DFT results

tetragonal In$_{3}$NSb$_{2}$ in I$\bar{4}$m2, (100) slab, 8.4 Å film; r²SCAN+D3(BJ)-ATM; density of electronic states g(E) within roughly 0.2 eV on either side of the Fermi level 0.152 states/eV per atom
monoclinic RbFeSe$_{2}$ in C2/c; r²SCAN+rVV10; highest spin moment of any atom 3.485 μB; vs experiment: ordered moment 2.66 μB (for Fe, moment perpendicular to chain)
monoclinic scandium(III) telluride in C2/m, (010) slab, 12.2 Å film; HSEsol; calculated minimum direct energy gap 1.308 eV
rhombohedral CsInBr$_{3}$ in R$\bar{3}$, aluminum-on-indium substitution (site 1 of 2), 1 in 6; HSE06; calculated width of the largest electronic gap close to E$_{F}$ 1.656 eV; calculated ε(lowest unoccupied) − ε(highest occupied) 1.656 eV
rhombohedral Sc$_{4}$RhNi$_{2}$Zn in R$\bar{3}$m; r²SCAN+rVV10; density of electronic states g(E) within roughly 0.4 eV on either side of the Fermi level 0.606 states/eV per atom
orthorhombic TiAl$_{3}$Co$_{2}$Cu$_{4}$ in Amm2; MACE-MPA-0 (machine-learned potential); transverse elastic wave velocity in the polycrystal 3.160 km s⁻¹; Debye characteristic temperature from elastic data 452.9 K
trigonal HfNi$_{2}$As$_{2}$ in P$\bar{3}$m1; r²SCAN; a 3.939 angstrom; c-axis lattice parameter 5.886 angstrom
1T-HfTe2 in P-3m1; rev-vdW-DF2 (remark: doubtful); density of electronic states g(E) within roughly 0.4 eV on either side of the Fermi level 0.269 states/eV per atom
monoclinic Ti$_{5}$Co$_{6}$Ni in C2/m, neutral titanium on the cobalt site (next to 5 Co, 1 Ni and 7 Ti), 24-atom cell; PBEsol; density of electronic states g(E) within roughly 0.4 eV on either side of the Fermi level 0.900 states/eV per atom; spin polarization P close to the Fermi level 1.94 %; total spin moment m$_{s}$ of the cell 1.037 μB; highest spin moment of any atom 0.358 μB
tetragonal silver aluminum selenide in P4$_{2}$/m, (101) slab, 4.3 Å film; HSE06; E$_{vac}$ − E$_{CBM}$ 3.13 eV
tetragonal Sc$_{2}$Ga$_{2}$Al in P4/mbm; r²SCAN; a 6.698 angstrom; c-axis lattice parameter 4.149 angstrom
orthorhombic Mo$_{4}$Pt$_{3}$Ag in Cmm2, neutral silver vacancy defect, 32-atom cell; HSE06; density of electronic states g(E) within roughly 0.4 eV on either side of the Fermi level 0.515 states/eV per atom
orthorhombic copper metasilicate in Pmma, phosphorus-on-copper substitution, 1 in 6; HSE03 (remark: not the ground state); calculated ε(lowest unoccupied) − ε(highest occupied) 1.304 eV; total spin moment m$_{s}$ of the cell 4 μB; highest spin moment of any atom 0.756 μB
tetragonal Mg$_{2}$ZrRh$_{4}$Ge in P4/mmm, hafnium-on-zirconium substitution, 1 in 4; PBEsol; energy of substitution -0.28 eV
monoclinic Si$_{2}$CGe in Cm, (010) slab, 10.0 Å film; r²SCAN; calculated minimum direct energy gap 0.865 eV
monoclinic Ga$_{2}$Ge$_{2}$O$_{7}$ in C2/c; SevenNet-l3i5 (machine-learned potential); heat of formation -1.72 eV atom⁻¹